First-principles data

| Crystal | System | Functional | Result |
|---|---|---|---|
| CH<sub>3</sub> on Ir(111) with 5.8 preadsorbed I atoms per nm² | 1.03 nm² cell | rev-vdW-DF2 | smallest bond length between C of the adsorbate and Ir of the surface 2.12 Å; internal C-H bond length of the adsorbate 1.10 Å |
| CHNH on the mixed aluminum/iridium-terminated IrAl (110) surface | - | rev-vdW-DF2 | smallest bond length between C of the adsorbate and Ir of the surface 2.02 Å; smallest bond length between N of the adsorbate and Al of the surface 1.95 Å; smallest bond length between N of the adsorbate and Ir of the surface 2.25 Å; internal C-H bond length of the adsorbate 1.10 Å; internal C-N bond length of the adsorbate 1.38 Å; internal N-H bond length of the adsorbate 1.03 Å |
| acac adsorbed on Si-terminated IrSi(011) (axes b < a < c) | acac: acetylacetonate | rev-vdW-DF2 | smallest bond length between C of the adsorbate and Ir of the surface 2.18 Å; smallest bond length between O of the adsorbate and Si of the surface 1.69 Å; longest C–C bond in the adsorbed species 1.52 Å; longest intra-adsorbate C-O bond length 1.46 Å |